First-principles data

Calculations on an O atom (bonded to 3 In and 1 Zn; 3.13 Å from the defect) at an O vacancy (charge 0; the missing O was bonded to 3 In and 1 Zn; nearest metals Zn at 1.6 Å, In at 2.0 Å, In at 2.0 Å, In at 2.9 Å and In at 3.1 Å) in amorphous In-Zn-O with In:Zn = 1:1 with HSE06 on r2SCAN geometries (remark: such values missed their lab check; a learned potential made the glass) yield a C_Q (e²qQ/h) of ¹⁷O of -0.87 MHz.
With LAK ΔSCF on r2SCAN geometries, we obtain for an In atom (neighbours O at 2.08, 2.13, 2.32, 2.37 and 2.49 Å; H at 1.77 Å; nearest metal In at 3.27 Å; 1.77 Å from the defect) at an O vacancy with one H 2.6 Å away (charge -1; as H on metal; the missing O was bonded to 3 In; the metals nearest to the vacant site are In at 1.7 Å, In at 1.8 Å, In at 2.3 Å, In at 3.1 Å and Ga at 3.4 Å) in In-Ga-Zn oxide (amorphous, 2:1:1 metal atomic ratio) (remark: not checked against measurements; a learned potential made the glass; it may ionize in a larger cell; metals trap two of the electrons, and in HSE06 such forms are almost never as stable as charge +1; without the cell's charged background, about 0.2 eV higher per unit of positive charge) a core-electron binding energy shift ΔCEBE of In 3d from the In mean in the defect-free film of -0.15 eV.
Calculations on an O atom (in O2; bonded to O) of reacted O3 (split into H2NO (with NH2 from the slab, with no bond to the surface) and O2 (on Ga)) on GaN(10-10), with one NH2 on each top Ga and one H on each top N (coverage 1.01 per nm²) with r2SCAN on r2SCAN+rVV10 geometries (remark: other products may be lower; less sure, as electrons probably drifted into a level that the hole pulls down) yield a final-state Bader charge of O, including the core-hole charge of -0.16 e and a ΔN$_{Bader}$ of the adsorbate (core-hole state minus ground state, overestimates charge transfer) of 0.56.
With r2SCAN+rVV10, we obtain for single Pb atom on freestanding 1H-WS$_2$ monolayer with two adjacent S vacancies in the top S layer (remark: this method missed its lab check) a binding strength at the deepest site, measured from the isolated atom (positive if bound) of 3.00 eV, a transition-state energy for penetration relative to the free atom of 4.08 eV, a most favourable site energy per Pb atom relative to bulk Pb of 0.10 eV, an energy of the penetration transition state referenced to bulk Pb of 7.18 eV, an energy change from an adatom on the pristine sheet to the most stable site of -2.05 eV and a transition-state energy for passing through the sheet, relative to an adatom on the pristine sheet of 5.03 eV.
With r2SCAN+rVV10//rev-vdW-DF2, we obtain for the reaction NiO(iPr-dad)* → Ni(iPr-dad)* + O* on Ni(111) (iPr-dad: 1,4-diisopropyl-1,4-diazabutadiene) (remark: this method puts whole depositions too far uphill; its magnetic state may differ from rev-vdW-DF2's) a ΔE$_{rxn}$ (species adsorbed separately) of 0.41 eV.
With harmonic transition-state theory on RPBE//rev-vdW-DF2, we obtain for the reaction HN(CH3)2* → N(CH3)2* + H* on Al-terminated γ-TiAl(110) precovered with 8.8 C per nm² (surface cell area 1.37 nm²) (remark: the layer has a lower arrangement that the search missed; the surface itself rearranges; counts from the reactant's rearranged layer; may include a further rebuilding of the surface; the layer is metastable; any barrier to entering the layer is left out) a log10(s$_r$) at 300 °C, with s$_r$ the reactive sticking coefficient without blocking by the layer of 0.0.
Calculations on the aqueous cleavage of the Si-C bond of Si(OH)F2-CH2SiH3 (a cluster model of SiC or SiCO) by F⁻ with NH4⁺ (with 3 extra water molecules treated explicitly, 1 mol L⁻¹ preassembled etchant, via an associative pathway) with B3LYP-D4/C-PCM (remark: this method missed its lab check; B3LYP-D4 and ωB97M-V disagree, so the saddle may be misplaced) yield a free energy rise between the two structures that determine the ωB97M-V barrier (25 °C) of 166.8 kJ mol⁻¹.
With r2SCAN ΔSCF on r2SCAN+rVV10 geometries, we obtain for a surface O atom (bonded to H and 2 La; 0.1 Å above the adsorbate-free surface's top heavy atom) beside the adsorbed product of the step O-Zr(NEtMe)3* + H2O → O-Zr(NEtMe)2(OH)* + HNEtMe (earlier: Zr(NEtMe)4 binds at O-H and loses NEtMe as HNEtMe) on hydroxylated hexagonal La$_2$O$_3$(0001) (10.0 OH/nm²) (surface coverage 0.83 nm⁻²) (remark: its lab check passed, but had no case like this; one of several forms of this termination; the surface is metastable, as it has a lower form; the substrate's O line converged slowly; the product may have lower forms) an initial-state part of BE(O 1s) − BE(substrate O 1s) of 0.91 eV.
With r²SCAN, we obtain for an O atom (bonded to 2 Ga and 1 Zn; 3.89 Å from the defect) at interstitial H (charge +1; as a hydroxyl; nearest metals Ga at 2.3 Å, Ga at 2.6 Å, Ga at 2.7 Å, Ga at 3.1 Å and Ga at 3.3 Å) in amorphous Ga-Zn oxide (Ga:Zn = 2:1) (remark: such values missed their lab check; a learned potential made the glass; includes a lasting rearrangement of the glass; the sign means little, as η is near 1) a C_Q (e²qQ/h) of ¹⁷O of -4.84 MHz and an asymmetry η$_Q$ of the quadrupole coupling tensor of 0.96.
With r2SCAN+rVV10, we obtain for the etch step (*O)TiF3 + H2O(g) → *OH + TiF3(OH)(g) (H2O breaking the last Ti-O back bond; once the site has reacted with 2 HF; Ti in place of the reacting Si atom; the site also has a dative bond to *OH) on (101)-oriented α-cristobalite SiO$_2$ with 4.9 single surface silanol groups per square nanometer (1.63 nm² surface cell) a shift in the out-of-plane dipole per cell relative to the pre-step surface (positive toward vacuum, after reaction and loss of any volatile product) of 0.10 e Å.
Calculations on an ordered monolayer of the amine C6H7N (R-NH2 → RNH2*, R = phenyl) on pristine m-ZrO$_2$(001) (areal density 3.73 nm⁻², 1-molecule supercell) with r2SCAN+rVV10 on rev-vdW-DF2 geometries (remark: not checked against measurements; the surface may rebuild to a lower form) yield a reaction energy per molecule relative to the uncoated surface and gas-phase molecules (negative = favorable) of -1.70 eV.
With PBEsol on r2SCAN+rVV10 geometries, we obtain for rock-salt BaO with 2 Mg for Ba in 16 formula units (one quasi-random cell, stress-free, space group Cm, pseudocubic axes a ≤ b ≤ c) (remark: not checked against measurements) an average Born effective charge of O along the a axis of -2.59 e, a site-averaged b-axis Born effective charge of oxygen of -2.59 e and an average dynamical effective charge of oxygen in the c direction of -2.59 e.
Calculations on the reaction Al(CH3)2ClF* → Al(CH3)2F* + Cl* on Al/Ru-terminated RuAl(110) with r2SCAN+rVV10//rev-vdW-DF2 (remark: the same calculation in rev-vdW-DF2 missed its lab check; an adsorbate has partly split; the slab's lower magnetic state isn't used) yield an E$_a$ from the adsorbed reactant of 0.04 eV.
Calculations on Zn at the Σ5 (310)[001] symmetric tilt grain boundary in bcc W (on W sites, solute coverage 6.3 atoms/nm²) with r²SCAN (remark: the solute changed the boundary's structure) yield a min. Zn-W interatomic distance, d$_{min}$ of 2.55 Å, a smallest distance between two Zn atoms of 3.17 Å, a Bader charge of the Zn solute of -0.49 e and a change in grain boundary normal expansion with respect to the clean boundary of -0.39 Å.
With HSE06, we obtain for interstitial H near the SiO$_2$/Ge(001) interface (0.4 Å into the amorphous SiO2 from interface 2, bonded to 1 O at charge +1, bonded to 1 O at charge -1, Fermi level at the VBM of Ge, against H2 molecules) (remark: one site in one model; the H stays a proton, with its electrons on the stack's own atoms; not checked against measurements) a formation energy of the defect with charge q = 0 of 0.91 eV.
With PBEsol, we obtain for B in an interstitial site at the commensurate IrAl(110)/TaN(0001) interface, TaN in the WC-type structure with Ta termination (1.14 nm² of interface per solute atom, surface cell ratio 9:16, relative rotation 5.9°, residual TaN strain -0.4% / -4.2%) (remark: not checked against measurements; an idealized interface, with no sites tried inside the TaN) a segregation energy for the energetically preferred site, interstitial solute in bulk IrAl as reference (negative = stable segregation) of -4.16 eV.
With r2SCAN+rVV10, we obtain for one NH3 molecule in amorphous SiOₓ with x = 1.5 (modelled as Si44O66) (at one cell's bottleneck, centred 2.77 Å from the nearest atom of the undisturbed glass, closest contact H to O 2.32 Å, at the transition state) (remark: the glass is a bond-switching model; for the intact gas, which may also react with the glass; the gas only turns or shifts at the saddle; one of the path's saddles is unconfirmed, so the barrier may be too low) an atoms-in-molecules (AIM) net molecular charge of 0.01 e, a longest intramolecular bond length of 1.017 Å, a maximum displacement magnitude among the glass matrix atoms of 0.14 Å and a strain energy of the glass network of 0.07 eV.
Calculations on a C atom (bonded to F and 2 C; one of 2 alike) of intact adsorbed hexafluorobutadiene on bare Al(111) (coverage 0.91 per nm²) with PBEsol ΔSCF on r2SCAN+rVV10 geometries (remark: not checked against measurements; at best metastable, as a reacted form is lower) yield a core-level C 1s binding-energy shift (relative to C bonded to 2 C and F in gaseous C4F6, after adding the adsorbate-free surface's work function) of -3.66 eV.
With r²SCAN, we obtain for rhombohedral InGaZnO$_4$ (R3m) with Br substituting for 6.25% of the O (3.1×10²¹ dopants per cm³) (separate Ga and Zn layers, neutral dopants (periodic supercell), site neighbored by 1 Ga and 3 Zn, pristine r2SCAN lattice, site symmetry 3m, spin-orbit coupling excluded) (remark: not checked against measurements; the structure may be peculiar to so small a cell) a doping-induced valence band edge shift (aligned at the host cores) of -0.381 eV, a spectral weight P$_{Km}$(k) of the valence band edge state of 68 %, a Br contribution to the valence band maximum of 11 %, a dopant-induced CB edge shift (host-core reference) of -0.139 eV, a spectral weight retained by the conduction band edge of 90 % and an atom-projected weight of Br at the conduction band edge E$_C$ of 1.6 %.
Calculations on an As vacancy defect adjacent to Mg on the Ga site (VAs–MgGa) in zinc blende GaAs (space group F-43m, No. 216) (charge +1, spin 1/2, about C3v symmetry, nucleus: As with 4 Ga at 2.45 to 2.46 Å, 6.03 Å from the atom with the most spin, mean of 6 alike) with HSE06 (remark: this charge is never the stable one; not fully relaxed; the isotropic part lacks core polarization; in a test radical the isotropic part was over 25% off the all-electron value) yield a ⁷⁵As A-tensor principal value closest to zero of 13.8 MHz, a ⁷⁵As principal hyperfine coupling constant of intermediate magnitude of 14.6 MHz and a ⁷⁵As A-tensor principal value A$_3$ (ordered by increasing magnitude) of 17.9 MHz.
Calculations on F on the O site (FO) in HfSiO$_4$ (space group I4$_1$/amd, No. 141) (total magnetic moment 1 μB for q = 0 and 0 μB for q = -1) with r²SCAN (remark: one charge is never the lowest (negative U); such values missed their lab check) yield a Franck–Condon shift d$_{FC}$ in charge state 0, from the geometry of charge state -1 of 1.78 eV, an electron–phonon coupling strength (Huang–Rhys factor) in charge state 0, from the geometry of charge state -1 of 39, a 1D effective phonon energy ħΩ, charge 0, 0/-1 CCD of 41 meV, a Franck–Condon shift d$_{FC}$ in charge state -1, from the geometry of charge state 0 of 1.78 eV, an electron–phonon coupling strength (Huang–Rhys factor) in charge state -1, from the geometry of charge state 0 of 31 and a 1D effective phonon energy ħΩ, charge -1, 0/-1 CCD of 54 meV.
With binary-encounter-Bethe (BEB) theory on G0W0 levels//ωB97X-D3(BJ), we obtain for gaseous ScCl3(AsH3) (name: (arsine)trichloroscandium) (remark: not checked against measurements) a total ionisation cross section σ$_{ion}$ for 100 eV electrons of 18.0 Å², a total ionisation cross section σ$_{ion}$ for 200 eV electrons of 13.7 Å², a total ionisation cross section σ$_{ion}$ for 500 eV electrons of 7.82 Å² and a total ionisation cross section σ$_{ion}$ for 1000 eV electrons of 4.68 Å².
With harmonic transition-state theory on RPBE//rev-vdW-DF2, we obtain for SiHF$_3$* dissociation to SiHF$_2$* + F* on the Ti$_5$Si$_3$(0001) surface exposing both Si and Ti (remark: the program warned about an electronic state; the barrier may be too low, as DFT didn't follow the whole path; it probably has a faster way to split) a log10 of the forward rate constant in s⁻¹ at 200 °C of 11.1, a log10 of the forward rate constant in s⁻¹ at 300 °C of 11.4, a log10 of the forward rate constant in s⁻¹ at 400 °C of 11.7, a 300 °C reverse rate constant per site at unit coverages, log10(k/s⁻¹) of 2.6 and a log10 of the reaction probability per incident gas molecule at 300 °C of 0.0.
Calculations on borosilicate glass with 4 B per 15 Si and one extra Ca atom (E$_F$ = (E$_{VBM}$ + E$_{CBM}$)/2) with DD-PBE0 on r2SCAN geometries (remark: not checked against measurements; the glass is a bond-switching model) yield a ground-state charge state of 2 e.